Simulation summary

orthorhombic aluminum niobate in Pnc2, No. 30, (010) facet, 4.6 Å film; HSEsol; computed VBM–CBM gap 5.54 eV
tetragonal silver gallium sulfide, (110) facet, 4.0 Å film; HSE06@PBE; electron affinity (EA) 3.46 eV
K2RbBi in Fm-3m; r2SCAN meta-GGA (remark: doubtful: the cell and its end members may not have kept one structure); mixing energy relative to Rb3Bi and K3Bi in the Fm-3m structure -22.41 meV atom⁻¹
MoSSe, atomically thin sheet; DFT (PBE); electron affinity (EA) 4.09 eV
cubic CaTe2 in Pa-3, No. 205; DFT (PBEsol); electron band mass 0.99 m_0
monoclinic ordered MoS0.75Te1.25 in Pm, No. 6; DFT-LDA; mean atomic volume 22.0 Å³/atom
wurtzite GaN in P63mc, neutral N interstitial, 36-atom cell, Ga-rich; DFT (PBEsol); formation enthalpy 5.82 eV
tetragonal BeTa2 in I4/mcm, No. 140, neutral beryllium vacancy, 24-atom cell; DFT (PBEsol); electronic DOS in a window of about ±0.4 eV centered on the Fermi energy 0.793 states/eV per atom
trigonal ordered SnS1.5Se0.5 in P3m1, No. 156, germanium replacing tin (next to 3 S and 3 Se), 1 in 8; HSE06@PBE; computed largest gap near E_F 1.019 eV; computed E_LUMO − E_HOMO 1.019 eV
WC-type niobium nitride, tin replacing niobium, under +0.75% of biaxial strain in the (0001) plane, 5.56% Sn; DFT (PBEsol) (remark: doubtful); electronic DOS in a window of about ±0.4 eV centered on the Fermi energy 0.160 states/eV per atom
rhombohedral Ni2Cu5 in R-3m, No. 166, (11-20) facet, 5.1 Å film; EAM (force field); surface energy γ 2.50 J m⁻²
γ-gallium selenide in R3m, No. 160, atomically thin sheet, 2 layers; r2SCAN+D3(BJ); electron affinity (EA) 3.75 eV; vs measured: GaSe (phase not stated): electron affinity 3.35 eV
monoclinic Cd3ZnSeSTe2 in Cm, No. 8; DFT (PBE); mean atomic volume 29.9 Å³/atom
CuPt-ordered In0.5Ga0.5P in R3m, No. 160, cadmium replacing indium, 1 in 7; DFT (PBE); cell parameter a 4.035 Å; lattice parameter c 20.04 Å; mean distance between the dopant and its 4 nearest neighbours 2.531 Å; volumetric strain based on volume per atom -0.380 %
tetragonal HgBrI in P-4m2, No. 115; MACE-MPA-0+D3(BJ) (machine-learned potential); stiffness matrix element C44 5.78 GPa
MoSTe in P-3m1, Bi substituting for Te, 1 in 8; DFT-LDA; computed E_LUMO − E_HOMO 0.000 eV